DFT results

At the PET-MAD-S 1.6 (machine-learned potential) level, HfCu$_{2}$Ba$_{2}$S$_{5}$ in C2/m shows an E$_{form}$ of -1.7 eV atom⁻¹.
According to r2SCAN+SOC, Al$_{5}$SiTe$_{4}$ in I4/m (remark: doubtful: it includes the strain energy of another functional's geometry) has an E$_{form}$ of -0.1 eV atom⁻¹.
At the PBEsol level, SnY$_{4}$N$_{5}$ in I4/m shows an E$_{form}$ of -1.4 eV atom⁻¹.
At the HSE06 level, Zn$_{2}$Mg$_{4}$S$_{3}$Te$_{3}$ in P3m1 shows an E$_{form}$ of -1.1 eV atom⁻¹.
According to OFR2, Pt3CoGe4 in Pm (remark: doubtful: it includes the strain energy of another functional's geometry) has an E$_{form}$ of -0.4 eV atom⁻¹.
At the PET-MAD-S 1.6+D3(BJ) (machine-learned potential) level, SnTeSe$_{4}$ in C2/m shows an E$_{form}$ of -0.2 eV atom⁻¹.
According to r2SCAN, Cr$_{2}$V$_{5}$Hf in I4/mmm has an E$_{form}$ of 0.2 eV atom⁻¹.
At the optB88-vdW level, AlPtMo in Cmmm (remark: doubtful: it includes the strain energy of another functional's geometry) shows an E$_{form}$ of -0.4 eV atom⁻¹.
At the MS-PBEl level, SnZnNa$_{2}$Se$_{4}$ in I$\bar{4}$2m shows an E$_{form}$ of -0.7 eV atom⁻¹.
At the r2SCAN-L level, TlAgSiSe$_{4}$ in I$\bar{4}$ shows an E$_{form}$ of -0.3 eV atom⁻¹.
According to r2SCAN, AlNi$_{4}$Nb in F$\bar{4}$3m has an E$_{form}$ of -0.3 eV atom⁻¹.
According to vdW-DF-C09, LiZnCl3 in Cmc21 (remark: doubtful: it includes the strain energy of another functional's geometry) has an E$_{form}$ of -1.8 eV atom⁻¹.
At the PBEsol level, PtNiOCl$_{2}$ in C2/c shows an E$_{form}$ of -0.5 eV atom⁻¹.
At the PBEsol level, HgPbS$_{2}$ in P4/mmm shows an E$_{form}$ of -0.3 eV atom⁻¹.
According to RPA@r2SCAN, PoCl$_{2}$ in P4/mmm (Pmmm initial structure) has an E$_{form}$ of -0.2 eV atom⁻¹.
According to r2SCAN, Ga$_{3}$Zn$_{3}$Cu$_{2}$ in R32 has an E$_{form}$ of 0.0 eV atom⁻¹.
At the PET-MAD-S 1.6 (machine-learned potential) level, PbMgNaCs in Ama2 shows an E$_{form}$ of -0.1 eV atom⁻¹.
According to PBEsol, PbRbAs in P6$_{3}$mc has an E$_{form}$ of -0.3 eV atom⁻¹.
According to HSE06, SnNbO$_{4}$ in Cmmm (remark: doubtful: it includes the strain energy of another functional's geometry) has an E$_{form}$ of -2.2 eV atom⁻¹.
According to PET-OMat-S (machine-learned potential), mercury sulfide in P4$_{2}$/mnm has an E$_{form}$ of -0.1 eV atom⁻¹. Measurements on HgS (phase not stated) find a formation enthalpy of -58.2 kJ/mol (298 K).
According to MACE-MPA-0 (machine-learned potential), SnAu$_{2}$U in R$\bar{3}$m has an E$_{form}$ of -0.2 eV atom⁻¹.
According to MS0, Ag$_{2}$AsPO$_{6}$ in C2/m (remark: doubtful: it includes the strain energy of another functional's geometry) has an E$_{form}$ of -1.3 eV atom⁻¹.
At the LDA level, Ga$_{5}$Ti$_{3}$ in Pmmm (remark: doubtful: it includes the strain energy of another functional's geometry) shows an E$_{form}$ of -0.5 eV atom⁻¹.
According to MACE-MPA-0+D3(BJ) (machine-learned potential), CaSc2HfO6 in P4/mmm has an E$_{form}$ of -3.0 eV atom⁻¹.